Simulation summary

tetragonal Zn3BaSi in P4/nmm, no. 129 by r2SCAN → ΔH_f -0.2 eV/atom
orthorhombic SnCdAg2S4 in Ama2, no. 40 by SevenNet-l3i5 (machine-learned potential) (remark: without LO-TO splitting) → highest Γ-point phonon frequency 327 cm-1
orthorhombic GaMnZr2Hf3Sb2 in Amm2, no. 38, spins ferromagnetic by r2SCAN → cell parameter a 3.936 angstrom, unit-cell parameter b 13.17 angstrom, c 7.414 angstrom, ρ 9.384 g/cm3, mean NN distance 2.812 angstrom
rhombohedral FePbIn2Cl6 in R-3, no. 148, -2.4% uniaxial strain along [11-20] by MACE-MPA-0 (machine-learned potential) → volume per atom 29 Å^3/atom
tetragonal V3Se in I-42m, no. 121, +4.5% uniaxial strain along [001] by LDA → calculated E_g 0.0 eV
hexagonal Mn6Ge2P in P-62m, no. 189, no spin by AM05 → density of states N(E) averaged over approximately E_F ± 0.2 eV 1.420 states/eV per atom
tetragonal ZnBeTe2 in I-42d, no. 122 by MACE-MPA-0 (machine-learned potential) → minimum optical phonon frequency ω_min at the Γ point (imaginary modes negative) 67.12 cm-1
rhombohedral Cr4LaSe8 in R-3m, no. 166, spins ferromagnetic by WC → calculated E_g 0.0 eV